{"compound": "a-Si3N4 with an areal density of 4.3 per nm² for NH2 and 4.3 per nm² for NH", "system": "dicarbonyl(methylcyclopentadienyl)(nitrosyl)molybdenum adsorbed on a full inhibitor layer of acetylacetone (enol) (bound by Hacac + NH2* → C5H7O2* + NH3; 3.4 per nm²), slab cell with a surface area of 1.16 nm²", "method": "optB88-vdW//r2SCAN+rVV10", "remark": "not checked against measurements; one patch of a glass that a learned potential made; the slab has a lower form", "molecular adsorption energy (negative if bound) [eV]": -0.82}
{"compound": "amorphous SiO2 with 4.1 OH/nm²", "system": "MoF6 adsorbed on a full inhibitor layer of acetylacetone (enol) (bound by Hacac → C5H7O2* + H*; 0.7 per nm²), slab cell with a surface area of 1.45 nm²", "method": "r2SCAN+rVV10", "remark": "not checked against measurements; one patch of a glass that a learned potential made; the slab has a lower form", "molecular adsorption energy (negative if bound) [eV]": -0.73}
{"compound": "clean Ru(0001) surface", "system": "butanal adsorbed, slab cell with a surface area of 1.01 nm²", "method": "rev-vdW-DF2//r2SCAN+rVV10", "remark": "this method missed its lab check on desorption", "molecular adsorption energy (negative if bound) [eV]": -1.35}
{"compound": "clean W(110) surface", "system": "bis(tert-butylimido)bis(dimethylamido)molybdenum adsorbed on a full inhibitor layer of butanal (bound by butanal → C4H7O* + ½ H2; 4.0 per nm²), less one molecule per cell,, slab cell with a surface area of 1.48 nm²", "method": "optB88-vdW//r2SCAN+rVV10", "remark": "not checked against measurements", "molecular adsorption energy (negative if bound) [eV]": -1.27}
{"compound": "amorphous Al2O3 with 7.2 OH/nm²", "system": "H2 adsorbed on a full inhibitor layer of bis(dimethylamino)dimethylsilane (bound by SiMe2(NMe2)2 + H* → SiC4H12N* + C2H7N; 1.8 per nm²), slab cell with a surface area of 1.11 nm²", "method": "optB88-vdW//r2SCAN+rVV10", "remark": "r2SCAN+rVV10 missed its lab check on layers' densities and losses; one patch of a glass that a learned potential made; the slab has a lower form", "molecular adsorption energy (negative if bound) [eV]": -0.11}
{"compound": "clean TiN(100) surface", "system": "RuO4 adsorbed on a full inhibitor layer of isopropanol (bound by iPrOH → C3H7O* + ½ H2; 5.0 per nm²), slab cell with a surface area of 1.78 nm²", "method": "optB88-vdW//r2SCAN+rVV10", "remark": "not checked against measurements", "molecular adsorption energy (negative if bound) [eV]": -4.13}
{"compound": "clean Cu(111) surface", "system": "bis(ethylcyclopentadienyl)ruthenium adsorbed on a full inhibitor layer of butylamine (bound by BuNH2 → C4H10N* + ½ H2; 6.1 per nm²), less one molecule per cell,, slab cell with a surface area of 1.48 nm²", "method": "r2SCAN+rVV10", "remark": "not checked against measurements", "molecular adsorption energy (negative if bound) [eV]": -0.73}
{"compound": "amorphous HfO2 with 6.7 OH/nm²", "system": "HfI4 adsorbed on a full inhibitor layer of acetic acid (bound by AcOH + OH* → C2H3O2* + H2O; 6.7 per nm²), slab cell with a surface area of 1.19 nm²", "method": "HSE06-D3(BJ)//r2SCAN+rVV10", "remark": "not checked against measurements; one patch of a glass that a learned potential made", "molecular adsorption energy (negative if bound) [eV]": -1.92}
{"compound": "Si(100)-(2×1) with two H per dimer, one on each dimer atom", "system": "(cyclopentadienyl)trimethoxohafnium adsorbed, slab cell with a surface area of 1.18 nm²", "method": "HSE06-D3(BJ)//r2SCAN+rVV10", "remark": "not checked against measurements", "molecular adsorption energy (negative if bound) [eV]": -0.69}